Simulation summary

1. half-Heusler HfRhAs in F-43m: PET-OMat-S+D3(BJ) (machine-learned potential) incompressibility 165 GPa